Simulation summary

[DFT (r2SCAN)] AlVO3 (R-3): volume = 9.2 A^3/atom
[r2SCAN+D4] 2H-NbS2 (P63/mmc): crystal density = 4.40 g cm⁻³, electronic density of states at the Fermi level N(E_F) = 0.50 per eV per atom; vs experiment: density = 4.41 g/cm³ (hexagonal)